* tetragonal Hf2Mo (space group I4/mmm), at the lattice parameters of Nb2Mo: LDA (VWN) DOS near EF (about ±0.2 eV) 1.352 states/eV per atom, avg. Fermi velocity vF 3.667 10⁵ m/s
* trigonal In2Al4P3Sb3 (space group P3m1), biaxially strained by -2% in the (11-20) plane: r2SCAN (remark: without LO-TO splitting) top zone-centre optical mode 457 cm⁻¹